Simulation summary

SrCa2YPt (P4/mmm), neutral Ca vacancy (site 2 of 2), 30-atom cell by r2SCAN => mean radial shift ⟨Δr⟩ of the defect's first neighbours (negative if inward) -0.331 Å, maximum change in position of a host atom 1.870 Å
Ti3CuAl2 (P2/m, no. 10) by HSE06 => density of states N(E) averaged over approximately EF ± 0.4 eV 0.678 states/eV per atom
MnCoNi2 (P4/mmm) by PBEsol (remark: doubtful) => spin polarization near the Fermi level 19.59 %
In9Sn2Bi (P4/mmm, no. 123), neutral indium self-interstitial, 24-atom cell by LDA => density of states N(E) averaged over approximately EF ± 0.4 eV 0.470 states/eV per atom
marcasite-type NiSe2 by MACE-MPA-0 (machine-learned potential) => ΔEf -0.25 eV/atom [experiment: NiSe2 (Pa-3): formation enthalpy = -26 kcal/mol (298 K)]
ordered Si0.5Ge0.5 (Imm2, no. 44), bismuth on the germanium site (next to 4 Si), 1 in 16 by PBEsol => ΔE_sub 1.39 eV
Ti2Nb2In(110) surface (C2/m, no. 12), 12.7 Å film by PBEsol => γ_surf 2.12 J/m^2
LuRe2 (P63/mmc), (10-10) surface, 4.6 Å film by HSE06 (remark: doubtful: it includes the strain energy of another functional's geometry) => γ_surf 2.55 J/m^2
CsCu4S3 (P4/mmm), Co substituting for Cu, 1 in 16 by HSE06 => density of states N(E) averaged over approximately EF ± 0.4 eV 0.304 states/eV per atom, spin polarization near the Fermi level 27.22 %, net magnetic moment of the simulation cell (spin only) 0.649 μ_B, highest spin moment of any atom 2.480 μ_B
BaSr2CrF8(110) surface (P-1, no. 2), 7.1 Å film by MACE-MPA-0 (machine-learned potential) => γ_surf 0.29 J/m^2
Ca2ZnSn (P4/mmm, no. 123), neutral missing tin atom, 32-atom cell, from the pure elements by HSE06 (remark: doubtful: it includes the strain energy of another functional's geometry) => formation energy E_f 1.61 eV
NpAsTe (P4/nmm, no. 129) by r2SCAN => mean atomic volume 25.8 Å3/atom
ordered InP0.25Sb0.75(11-20) surface (R3m, no. 160), 4.5 Å film by r2SCAN => electron affinity 3.65 eV
Y6GaSn2 (P-62m, no. 189), neutral gallium-on-tin antisite, 27-atom cell by r2SCAN+rVV10 => density of states N(E) averaged over approximately EF ± 0.4 eV 1.204 states/eV per atom
ordered Mg0.25Cd0.75Se0.25Te0.75 (Pm, no. 6) by HSE06 => electron effective mass m* 0.13 m0
VHfTaC3(100) surface (I4mm, no. 107), 6.3 Å film by r2SCAN => γ_surf 3.26 J/m^2